formula, symmetry, functional, result
vanadium molybdenum fluoride (V2MoF8), C2/m, HSE06, sizes of the largest moments within atomic spheres (V) 1.85 μB; sizes of the largest moments within atomic spheres (Mo) 1.73 μB
C17H17NO2S, P21, r2SCAN+rVV10, field gradient Vzz (N) -7.43 ×10²¹ V/m²; field gradient's asymmetry (N) 0.32; quadrupole coupling size (N) 3.67 MHz; highest NQR line (N) 3.04 MHz; field gradient Vzz (S) -26.6 ×10²¹ V/m²; field gradient's asymmetry (S) 0.61
ordered CsMg0.5Cd0.5Bi, P-4m2, r2SCAN+rVV10, mean Bader basin volume (Cs) 41.9 Å³; mean Bader basin volume (Mg) 8.8 Å³; mean Bader basin volume (Cd) 26.1 Å³; mean Bader basin volume (Bi) 53.3 Å³
potassium gadolinium cobalt oxide (KGdCoO3), Cmcm, r2SCAN+U, mean electron mass 1.00 m_e